First-principles data

| Compound | Symmetry | Case | Theory | Remark | Result |
|---|---|---|---|---|---|
| inverse spinel zinc orthostannate | P4_122, #91 | As(O) center, Wyckoff site 8d, coordinated by 3 Zn and 1 Sn at an average distance of 2.04 Å | HSE06 hybrid DFT | a lower state may be missing; a charge may not be stable; the carriers may be the host's own; not checked against measurements | highest stable defect charge state 7 e |
| α-aluminum fluoride | - | Se(F) center | r2SCAN with HSE06 band edges | the carriers may be the host's own; a charge may not be stable; this method missed its lab check | highest stable defect charge state 5 e |
| 2H-molybdenum ditelluride | - | Ru(i) center | HSE06 hybrid DFT | a lower state may be missing; this method missed its lab check | highest stable defect charge state 1 e |
| cristobalite-like germanium diselenide | I-42d, #122 | Ta(i) center | r2SCAN+rVV10 with HSE06 band edges | a lower state may be missing; a charge may not be stable; a further charge may be stable | highest stable defect charge state 3 e; lower limit of the stable charge states -3 e |
| Al4Sb3As | P-43m | Ba on Al's site, an ordered alloy | HSE06 hybrid DFT | a charge may not be stable; a further charge may be stable; not checked against measurements | highest stable defect charge state 1 e |
| cubic scandium oxide | Ia-3, #206 | K(Sc) center, site 8a, first coordination shell 6 × O, average site–O distance 2.12 Å | DD-RSH-CAM | - | highest stable defect charge state 2 e; lower limit of the stable charge states -2 e |
| gallium aluminum arsenide Ga7AlAs8 | F-43m, #216 | Li(i) center, atomically ordered alloy | DD-RSH-CAM | a lower state may be missing; this method missed its lab check | highest stable defect charge state 1 e; lower limit of the stable charge states 0.00 e |
| magnesium cadmium telluride Mg3CdTe4 | P-43m, #215 | Li(Cd) center, atomically ordered alloy | r2SCAN+rVV10 with HSE06 band edges | a further charge may be stable; this method missed its lab check | highest stable defect charge state 0.00 e; lower limit of the stable charge states -1 e |
| 3R-MoS2 | R3m | interstitial Li | DD-RSH-CAM | a lower state may be missing; this method missed its lab check | highest stable defect charge state 1 e; lower limit of the stable charge states 0.00 e |
| luzonite AlGa3As4 | P-43m, #215 | Re(Al) center, atomically ordered alloy | DD-RSH-CAM | a charge may not be stable | highest stable defect charge state 2 e |
| gallium aluminum nitride GaAl7N8 | Cm, #8 | Pb(Ga) center, atomically ordered alloy | DD-RSH-CAM | this method missed its lab check | highest stable defect charge state 1 e; lower limit of the stable charge states -1 e |
| Al8SbAs7 | F-43m, #216 | Co(Al) center, ordered alloy, 16e, local environment 3As+1Sb, average bond 2.49 Å | DD-RSH-CAM | a further charge may be stable; this method missed its lab check | highest stable defect charge state 0.00 e; lower limit of the stable charge states -1 e |
| magnesium zinc selenide MgZnSe2 | P-4m2, #115 | Ni(Mg) center, atomically ordered alloy | HSE06 hybrid DFT | a charge may not be stable; this method missed its lab check | highest stable defect charge state 1 e |
| Ga3AlP4 | P-43m | interstitial H, an ordered alloy | HSE06 hybrid DFT | a lower state may be missing | highest stable defect charge state 1 e; lower limit of the stable charge states -1 e |
| Ge4SeS3 | P-1, #2 | Zr(Ge) center, ordered alloy, Wyckoff 2i, site coordination 2 S + 1 Se, d_avg = 2.48 Å | HSE06 hybrid DFT | a further charge may be stable | highest stable defect charge state 2 e; lower limit of the stable charge states 0.00 e |
| Al7BN8 | Cm, #8 | Gd(B) center, atomically ordered alloy | r2SCAN with HSE06 band edges | a further charge may be stable | highest stable defect charge state 1 e |
| MgZnO2 | Pmc21 | interstitial Ag, an ordered alloy | r2SCAN with HSE06 band edges | a lower state may be missing | highest stable defect charge state 2 e; lower limit of the stable charge states 0.00 e |
| Pb2ZrTiO6 | R3m | Fe on Zr's site | r2SCAN with HSE06 band edges | a further charge may be stable; this method missed its lab check | highest stable defect charge state 1 e; lower limit of the stable charge states -2 e |
| rhombohedral YOF | R-3m | Br on O's site | DD-RSH-CAM | the carriers may be the host's own; a further charge may be stable; this method missed its lab check | highest stable defect charge state 1 e |
| GaAl3P4 | P-43m | Au on Ga's site, an ordered alloy | HSE06 hybrid DFT | - | highest stable defect charge state 1 e; lower limit of the stable charge states -2 e |
| Al2SbAs | P-4m2, #115 | Li(i) center, atomically ordered alloy | HSE06 hybrid DFT | a lower state may be missing; this method missed its lab check | highest stable defect charge state 1 e; lower limit of the stable charge states 0.00 e |
| stibnite (antimony trisulfide) | - | I(S) center, at the 4c position, 3 × Sb at ⟨d⟩ = 2.63 Å | DD-RSH-CAM | this method missed its lab check | highest stable defect charge state 1 e; lower limit of the stable charge states -1 e |
| magnesium zinc selenide MgZn7Se8 | F-43m, #216 | Y(Zn) center, chemically ordered alloy, 4b site, 4 Se neighbors, mean bond length 2.47 Å | r2SCAN with HSE06 band edges | this method missed its lab check | highest stable defect charge state 1 e; lower limit of the stable charge states 0.00 e |
| GaAlSb2 | P-4m2 | interstitial H, an ordered alloy | r2SCAN+rVV10 with HSE06 band edges | a lower state may be missing | highest stable defect charge state 1 e; lower limit of the stable charge states -1 e |